First-principles data

With r²SCAN, we obtain for Ti diffusion by exchange with a vacancy in V2N (space group P-31m) (on V's site, paired with a vacancy of V) a Bader charge of Ti in the lowest-energy configuration of 1.35 e, a magnetic moment of Ti in the lowest-energy state of 0 Bohr magnetons, a ΔV_rel (ground state) of -0.4 Å3 and a nearest titanium-nitrogen separation in the lowest-energy state of 1.98 Å.
Calculations on the vacancy–La complex (V_O–La_Sr) in tetragonal SrTiO3 (space group I4/mcm) (charge +3, on the O site with 2 Ti at 1.96 Å and 4 Sr at 2.67 to 2.85 Å, atom: Ti with 5 O at 1.78 to 1.95 Å, 2.1 Å from the defect) with r²SCAN yield a Ti Bader charge q (ground state) of 2.21 e and a shift in the QTAIM atomic charge of Ti from its value in the defect-free crystal of -0.08 e.
Calculations on a surface Ti atom (bonded to H and 9 Ti, and to N and C of the adsorbate; 0.1 Å above the adsorbate-free surface's top heavy atom) beside reacted SiMe2(NMe2)2 (split into C4H10NSi (on Ti), 2 × H (on Ti) and C2H6N (on Ti)) on bare Ti(0001) (coverage 0.84 per nm²) with r²SCAN on r²SCAN+rVV10 geometries (remark: other products may be lower) yield a ground-state q_Bader(Ti) of 0.41 e and a QTAIM charge of Ti in the presence of the core hole, including the hole's charge of -0.34 e.
Calculations on a surface Ti atom (bonded to H and 5 N; 0.1 Å above the adsorbate-free surface's top heavy atom) beside reacted HI (split into I (on Ti) and H (on Ti)) on bare TiN(100) surface (coverage 0.86 per nm²) with r²SCAN on r²SCAN+rVV10 geometries (remark: other products may be lower) yield a ground-state q_Bader(Ti) of 1.89 e and a QTAIM charge of Ti in the presence of the core hole, including the hole's charge of 1.50 e.
Calculations on an additional titanium atom in the amorphous Si3N4 matrix (charge +1, mean over cells) with r²SCAN (remark: a learned potential made the glass) yield a Q_Bader(Ti) at the saddle point of the migration path of 1.52 e, a N↑ − N↓ at the saddle point of migration of 1 Bohr magnetons, a minimum Ti–neighbour separation at the saddle point of the migration path of 1.98 Å and a strain energy of the amorphous host at the migration saddle point of 5.17 eV.
Calculations on a Ti atom (in C6H18N3Ti; bonded to 3 N, and to As of the surface) of the adsorbed product of the step Ti(NMe2)4 → Ti(NMe2)3* + NMe2* on bare GaAs(110) surface (coverage 0.74 per nm²) with r²SCAN on r²SCAN+rVV10 geometries (remark: the product may have lower forms; less sure, as electrons probably drifted into a level that the hole pulls down) yield a QTAIM charge of Ti in the presence of the core hole, including the hole's charge of 1.53 e and an adsorbate's uptake of Bader electrons in response to core ionisation (overstates the charge transfer) of 0.66.
With r²SCAN, we obtain for the Ti–Mg complex (Ti_Si–Mg_Si) in beta-Si3N4 (charge -2, atom: Ti with 4 N at 1.77 to 1.92 Å, part of the defect) a Ti Bader charge q (ground state) of 2.01 e.
With r²SCAN on r²SCAN+rVV10 geometries, we obtain for a Ti atom (bonded to 4 Cl, and to O of the surface) of intact adsorbed TiCl4 on fluorinated monoclinic HfO2(001), with 7.6 bridging F per nm² (coverage 0.95 per nm²) (remark: one of several forms of this termination; the surface is metastable, as it has a lower form; less sure, as electrons probably drifted into a level that the hole pulls down) a QTAIM charge of Ti in the presence of the core hole, including the hole's charge of 1.83 e and an adsorbate's uptake of Bader electrons in response to core ionisation (overstates the charge transfer) of 0.37.
Calculations on a Ti atom (in I3Ti; bonded to 3 I, and to 2 O of the surface) of reacted TiI4 (split into I3Ti (on O and Zr) and I (on Zr)) on bare (-111) surface of monoclinic ZrO2 (coverage 0.75 per nm²) with r²SCAN on r²SCAN+rVV10 geometries (remark: other products may be lower; less sure, as electrons probably drifted into a level that the hole pulls down) yield a QTAIM charge of Ti in the presence of the core hole, including the hole's charge of 1.65 e and an adsorbate's uptake of Bader electrons in response to core ionisation (overstates the charge transfer) of 0.56.
With r²SCAN, we obtain for a Ti atom (bonded to 1 H at 1.97 Å and 5 N at 2.02 to 2.17 Å; bonded to the added H; 4.1 Å into the electrode from the electrode's other outer plane) at interstitial H (2.7 Å into the electrode from the electrode's outer plane) in a stack of stack of HfO2 (monoclinic, (010) orientation) between TiN(001) electrodes with its oxygen content raised by 3.7 atoms/nm² (remark: one small model of the interface) a q_Bader(Ti) in the ground state of 1.74 e.